r2SCAN+rVV10//rev-vdW-DF2 run on the reaction HF* → F* + H* on Rh(111) precovered with 13.9 F per nm², 1.01 nm² cell (remark: the same calculation in rev-vdW-DF2 missed its lab check on clean surfaces' barriers; an adsorbed atom has sunk below the surface; the products may have a lower form, or attract; the slab's lower magnetic state isn't used) finished: reverse Ea relative to isolated adsorbed products = 0.01 eV
PBEsol ΔSCF on r2SCAN+rVV10 geometries run on bare amorphous InGaZnO4, surface Zn atom (bonded to 3 O, and to N of the adsorbate; 1.4 Å below the adsorbate-free surface's top heavy atom) beside intact adsorbed Ta(NMe2)5, coverage 0.86 per nm² (remark: its lab check passed, but had no case like this; one small patch, and a learned potential made the glass; partly dissociated, with a bond stretched by over 18%; its calibration, in a metal, may not carry over; at best metastable, as a reacted form is lower; a bond of the surface opens) finished: Zn 2p3/2 binding energy (referenced to the vacuum level of the adsorbate-free surface, calibrated to one measured line) = 1026.73 eV
HSE06 hybrid DFT run on β-N4Si3, oxygen–germanium complex (ON–GeSi), charge 0, spin 1/2, on the N site with 3 Si at a mean 1.73 Å, about Cs symmetry, nucleus: N with 3 Si at 1.74 Å, 3.76 Å from the atom with the most spin (remark: this charge is never the stable one) finished: nitrogen-14 hyperfine interaction tensor eigenvalue closest to zero = 0.64 MHz, intermediate-magnitude principal value of the ¹⁴N hyperfine tensor = 0.66 MHz, largest-magnitude principal value of the ¹⁴N hyperfine tensor = 2.75 MHz, core-polarization correction to the ¹⁴N Fermi-contact hyperfine coupling = -0.57 MHz
optB88-vdW//rev-vdW-DF2 run on cyclo[C(C)CHCHCHCHCH]* → CHCHCHCHCHCC* on Mo(110) (remark: not checked against measurements) finished: ΔE_rxn (species adsorbed separately) = -0.28 eV
r2SCAN+rVV10//rev-vdW-DF2 run on sublimation 1/2 Al2(C7H10NO)2(Me)4(s) → AlC9H16NO(g) (C7H10NO has SMILES [O-]N=C1CC2CCC1C2), molecular crystal, space group C2/c, Z = 2 in the primitive cell (remark: the same calculation in rev-vdW-DF2 missed its lab check on differences between like compounds) finished: energy of sublimation in the static-lattice approximation = 183.5 kJ/mol, sublimation enthalpy at 298 K, estimated as the static lattice energy magnitude minus 2RT = 178.6 kJ/mol
BEEF-vdW on rescaled rev-vdW-DF2 geometries run on Ti in place of one N atom 0.8 Å below the N-terminated ε-TaN(10-11) surface, Ti shifts off the site during geometry optimization (remark: the same calculation in rev-vdW-DF2 missed its lab check on pure metals; reference state: metastable, as a structure with a displaced host atom lies over 1 eV lower) finished: segregation energy relative to the equivalent site 4.8 Å below the surface (negative if this site is favored) = -6.35 eV
ωB97M-V without VV10//ωB97X-D3(BJ) run on gaseous Ta(NH2), name: amidotantalum (remark: not checked against measurements) finished: mean electronic polarisability at zero frequency = 13.3 Å³
r2SCAN+rVV10 run on bare silicon (001) surface with a 2×1 reconstruction, band of the antisymmetric Si-Cl stretch of Cl bonded to Si (2 modes per cell) at the reacting site after the step SiHCl3(g) → SiCl3* + H* (at the two atoms of one dimer (bare Si and bare Si)), cell area 2.4 nm² (remark: the product may have lower forms) finished: mean length of the bonds involved in the stretch = 2.048 angstrom, bond-projected interatomic force constant in Cartesian coordinates = 14.5 eV/Å²
PBE0-D3(BJ) on r2SCAN+rVV10 geometries run on low-k organosilicate glass (SiCOH) with a 2:3 CH3:Si ratio (Si27C18O45H54 supercell), reaction Si-CH3 + H2S → Si-SH + CH4 of one molecule with one Si-CH3 bond, via the lowest-energy TS located among the bonds studied (remark: barely checked against measurements; the glass is a bond-switching model; probably about 0.2 eV too low, to judge by coupled cluster on molecules) finished: activation energy relative to the molecule's lowest-energy state next to the bond = 2.24 eV
HSE06 hybrid DFT run on wurtzite-phase Zn0.67Mg0.33O in which selenium occupies 2.08% of the anion positions, stress-free, Zn32Mg16O47Se SQS supercell, one configuration, monodomain (remark: not checked against measurements) finished: stress-form piezoelectric constant (e33) = 1.33 C/m2, stress-form piezoelectric constant (e31) = -0.57 C/m2, stress-form piezoelectric constant (e15) = -0.42 C/m2, effective piezoelectric stress coefficient e31,f of a clamped film = -1.24 C/m2
HSE06+D3(BJ)//r2SCAN+rVV10 run on Ta monomer on bare GaAs(110), surface reaction allowed (remark: the same calculation in r2SCAN+rVV10 missed its lab check; it reacts with the surface, and a lower structure may well be missing) finished: energy gain on adsorption of an isolated atom, E(slab) + E(free atom) − E(adatom/slab) = 5.23 eV
transition-state theory on r2SCAN+rVV10 run on clean tungsten (110) surface, bis(ethylbenzene)molybdenum adsorbed on a full inhibitor layer of trimethoxy(propyl)silane (bound by Si(nPr)(OMe)3 → SiC5H13O2* + CH2O* + ½ H2; 2.0 per nm²), less one molecule per cell,, 1.48 nm² supercell (remark: not checked against measurements; the reference layer relaxed to a lower form; with estimated vibrations) finished: molecular desorption activation energy from the local Arrhenius slope at 250 °C = 1.99 eV, log10 of the frequency factor for molecular desorption in s⁻¹ at 250 °C = 19.9, log10 of the molecular desorption rate constant in s⁻¹ at 150 °C = -3.9, log10 of the molecular desorption rate constant in s⁻¹ at 250 °C = 0.7, log10 of the molecular desorption rate constant in s⁻¹ at 350 °C = 3.8
ωB97M-V//ωB97X-D3(BJ) run on appearance of Cl⁺ from gaseous IrFCl3 under electron impact (co-products: IrFCl2 + 2 e⁻) (remark: not checked against measurements) finished: thermochemical onset at 0 K = 15.25 eV
r2SCAN+rVV10 run on Si32P4O74 supercell representing PSG with Si/P = 8, reaction P=O + HF → P(F)-OH of one molecule with one P=O bond, single site picked for low TS energy, d(P=O) = 1.46 Å, attacked P coordination 4 O, double-bond O coordination 1 P (remark: not checked against measurements; the glass is a bond-switching model) finished: pre-reactive complex energy relative to the separated reactants (free molecule and empty glass) = -0.65 eV
LAK on r2SCAN geometries run on In-Zn-O in the amorphous phase (In:Zn at. ratio 1:1), O atom (bonded to 3 In and 1 Zn; 3.94 Å from the defect) at interstitial H (charge +1; as a hydroxyl; nearest metals Zn at 2.5 Å, Zn at 2.5 Å, In at 2.8 Å, In at 2.9 Å and In at 3.1 Å) (remark: such values missed their lab check; a learned potential made the glass; the sign means little, as η is near 1) finished: ¹⁷O NMR quadrupolar coupling parameter C_Q = -2.33 MHz
r2SCAN on r2SCAN+rVV10 geometries run on SiBCN (amorphous, 8 at% H, model formula Si28B24N54C8H10), reaction B-N + HF → B-F + H-N of one molecule with one B-N bond, arithmetic mean across 3 typical bonds (remark: the same calculation in r2SCAN+rVV10 missed its lab check on reaction energies; the glass is a bond-switching model; this glass's gap and easiest reactions may be those of defects; many such bonds gave no path; at some sites the attacked bond doesn't fully break) finished: ΔrE relative to the infinitely separated molecule and glass, negative if exoergic = -0.53 eV